Computed values

LDA predicts that orthorhombic PbO (Pnma, orthorhombic) (at 1 GPa) (remark: without LO-TO splitting) has an ω_max(Γ) of 508 1/cm.
r2SCAN gives rhombohedral BiTaLi2O6 (R3, rhombohedral) ((0001) biaxial strain, ε = +1%) (remark: without LO-TO splitting) an ω_max(Γ) of 786 1/cm.
HSE06 predicts that trigonal ZnPb2SSe2 (P-3m1, trigonal) has a cell volume per atom of 25 Å3/atom.
PBEsol+DMFT predicts that B1 CrC ((110) biaxial strain, ε = +0.8%) has a largest persistent d-electron local moment in the paramagnet of 0.731 μB, a maximum instantaneous local moment of a d shell of 2.035 μB and a mass enhancement m*/m of 1.780.
HSE06+D3 gives Cu2TeBr6 (R-3) (+2.4% uniaxial strain along [1-100]) (remark: doubtful: the cell may not be fully relaxed) a c lattice constant of 19.68 Å, a ρ of 4.512 g/cm³ and an average lateral strain of -1.258 %.
PBEsol predicts that Sn5Ge3 (P1) has a cell volume per atom of 27 Å3/atom.
r2SCAN-L gives rhombohedral GaIn3N3Sb (R3m, rhombohedral) (remark: doubtful: it includes the strain energy of another functional's geometry) a formation energy of 0.0 eV per atom.
HSE06 predicts that Ti3Mo3PtAl (R3) has a formation energy of -0.4 eV per atom.
PBEsol+SOC gives triclinic Nb2CuO6 (P-1, triclinic) (remark: not the ground state) a largest local magnetic moment (spin contribution) of 0.585 μB and a maximum magnitude of the site-projected orbital moment of 0.039 μB.
r2SCAN+rVV10 predicts that monoclinic InNi2F8 (C2/m, monoclinic) (remark: not the ground state) has a lowest optical-branch frequency at the BZ center (negative for an imaginary mode) of 84.17 1/cm.
rVV10 gives monoclinic PtSn2Se5S (Cm, monoclinic) a cell volume per atom of 25 Å3/atom.
PET-MAD-S 1.6 (machine-learned potential) predicts that trigonal AlTaZrC (P-3m1, trigonal) has a bulk modulus B_0 of 144 GPa.